{"compound": "CaPdAlGe", "space_group": "R3m", "method": "PET-MAD-S 1.6 (machine-learned potential)", "heat of formation [eV/atom]": -0.68}
{"compound": "NbInF3", "space_group": "Pm-3m", "method": "DFT (LDA)", "heat of formation [eV/atom]": -1.85}
{"compound": "CO2", "space_group": "R-3c", "method": "DFT (LDA)", "heat of formation [eV/atom]": -1.37}
{"compound": "LuFeC2", "space_group": "P4/nmm", "method": "DFT (r2SCAN)", "remark": "doubtful", "heat of formation [eV/atom]": -0.31}
{"compound": "In5P2As2Sb", "space_group": "C2", "method": "DFT-PBEsol", "heat of formation [eV/atom]": -0.16}
{"compound": "BeCdGeO4", "space_group": "I-4", "method": "DFT-PBEsol", "heat of formation [eV/atom]": -1.90}
{"compound": "PtSi4", "space_group": "Ccce", "method": "SevenNet-l3i5 (machine-learned potential)", "heat of formation [eV/atom]": -0.13}
{"compound": "Hf3ZrS8", "space_group": "Pmmm", "method": "DFT (r2SCAN)", "heat of formation [eV/atom]": -1.46}
{"compound": "NaLiWO4", "space_group": "I-4", "method": "WC", "heat of formation [eV/atom]": -2.21}
{"compound": "Bi2VAlO6", "space_group": "P4/mmm", "method": "DFT-PBEsol", "heat of formation [eV/atom]": -1.93}
{"compound": "Mn2CoSn3", "space_group": "Cmmm", "method": "AM05", "remark": "doubtful: it includes the strain energy of another functional's geometry", "heat of formation [eV/atom]": -0.02}
{"compound": "GdTiO3", "space_group": "P63/mmc", "method": "MACE-MPA-0 (machine-learned potential)", "heat of formation [eV/atom]": -3.30}
{"compound": "YZnAl", "space_group": "P63/mmc", "method": "DFT-PBEsol", "heat of formation [eV/atom]": -0.47}
{"compound": "VMn2", "space_group": "I4/mmm", "method": "DFT-PBEsol", "heat of formation [eV/atom]": -0.14}
{"compound": "PtPdNi2", "space_group": "R-3m", "system": "spins ferromagnetic", "method": "N12", "remark": "doubtful: it includes the strain energy of another functional's geometry", "heat of formation [eV/atom]": 0.08}
{"compound": "Sn2BAs", "space_group": "Cmcm", "method": "r2SCAN+SOC", "heat of formation [eV/atom]": 0.42}